With DFT-r2SCAN, we obtain for TiCu4 (Pnma) a DOS at the Fermi level of 0.46 per eV per atom.
Calculations on rhombohedral MnIO₂ (R3̄m, No. 166) with r²SCAN+U yield a Mn 3d contribution to N(EF) in states per eV per Mn atom of 0.21, an I 5p contribution to N(EF) in states per eV per I atom of 0.44 and an O 2p contribution to N(EF) in states per eV per O atom of 0.19.
With DFT-r2SCAN, we obtain for hexagonal GdReH₉ (P6₃/mmc, No. 194) a density-of-states mass of conduction electrons of 2.8 mₑ, an effective DOS Nc (T = 300 K) of 1.1e+20 cm^-3, an E(next same-spin CB) − E(lowest CB) of 0.08 eV, a mh* of 3.3 mₑ, a density-of-states mass md* for holes of 7.8 mₑ and an effective density of states at the valence band edge at room temperature of 5.5e+20 cm^-3.
Calculations on cubic HfFe₄P₁₂ (Im3̄, No. 204) with DFT-r2SCAN yield a shear modulus G of 134 GPa, a Young's modulus of elasticity of 318 GPa, a lateral contraction ratio ν of 0.19, a crystal density of 5.60 g/cm3, a bulk modulus (K) of 172 GPa and an A^U of 0.03.
Calculations on monoclinic Fr₂PbF₈ (C2/m, No. 12) with r²SCAN shifted to the HSE06 gap yield a photon energy hν at the 1 per micron onset of direct absorption of 6.84 eV, a calculated absorption onset relative to the band gap of 1.80 eV, a photon energy hν at the 10 per micron onset of direct absorption of 7.10 eV, an optical absorption coefficient for vertical transitions at a wavelength of 589 nm of 0.00 per μm and a limiting efficiency of a 0.5-micrometre-thick solar cell based on the direct absorption spectrum of 0.0 %.
With DFT-r2SCAN, we obtain for Ti3Mn4Si4 (Immm) a mean Ti Bader volume of 10.5 Å^3, a mean Mn Bader volume of 12.7 Å^3 and a mean Si Bader volume of 17.3 Å^3.
With DFT-r2SCAN, we obtain for orthorhombic Zr₃CoB₇ (Cmcm, No. 63) a free-carrier plasma energy without interband screening of 3.15 eV, a lowest principal unscreened plasma frequency of 2.85 eV, a lowest plasmon energy of 21.07 eV, a solar-weighted absorptance of an optically thick sample of 47 %, a fraction of daylight transmitted by a 10-nm-thick film of 26 % and a width of the hyperbolic region of 0.00 eV.
Calculations on MgPt9In2 (P4/mmm) with DFT-r2SCAN yield a free-carrier plasma energy without interband screening of 4.75 eV, a lowest principal unscreened plasma frequency of 4.03 eV, a lowest plasmon energy of 22.88 eV, a solar-weighted absorptance of an optically thick sample of 36 %, a fraction of daylight transmitted by a 10-nm-thick film of 13 % and a width of the hyperbolic region of 0.00 eV.